Simulation summary

## Rb2TeCl4 [I4/mmm]
HSE06 with spin-orbit coupling results
excess of the least direct gap over the band gap by HSE06 with spin-orbit coupling: 0.11 eV
narrowing of HSE06's band gap by spin-orbit coupling: -0.02 eV

## Bi<sub>6</sub>WO<sub>12</sub> (bismuth tungsten oxide) [R-3]
HSE06 with spin-orbit coupling results
excess of the least direct gap over the band gap by HSE06 with spin-orbit coupling: 0.35 eV
narrowing of HSE06's band gap by spin-orbit coupling: 0.59 eV

## K<sub>2</sub>PbIn<sub>2</sub>O<sub>6</sub> (potassium lead indium oxide) [C2/m]
HSE06 with spin-orbit coupling results
excess of the least direct gap over the band gap by HSE06 with spin-orbit coupling: 0.06 eV
narrowing of HSE06's band gap by spin-orbit coupling: -0.01 eV

## InSbSe [Pm]
HSE06 with spin-orbit coupling results
excess of the least direct gap over the band gap by HSE06 with spin-orbit coupling: 0.31 eV
narrowing of HSE06's band gap by spin-orbit coupling: 0.07 eV